Calculated properties

Task: estimate the ωB97M-V/SMD//B3LYP-D4 result for the aqueous oxidation of the Si-H bond of SiH(SiH3)2-H (a cluster model of silicon) by HO2⁻ (6 further explicit waters, etchant at 1 mol/L, multistep oxidation) (remark: this method missed its lab check).
Answer: Gibbs free energy of activation ΔG‡ at 25 °C for the greatest climb from the reactants or any previously reached minimum 87.7 kJ/mol, log10 of the reaction rate per bond in 1/s from the Eyring equation at 25 °C with 1 M etchant -2.6 and log_10 of the per-bond second-order Eyring rate constant (M⁻¹ s⁻¹) at 25 °C in the dilute limit -2.6

Q: What does HSE06 give for As on N's site next to Mn on Ga's site in wurtzite GaN [P63mc] (in its lowest form at each charge) (remark: not checked against measurements)?
A: The acceptor ionization energy (0/1−) is 2.52 eV, the d(ET − EV)/dp, 0/-1 level is 21 meV/GPa and the d[EC − ε(0/-1)]/dP is 17 meV/GPa.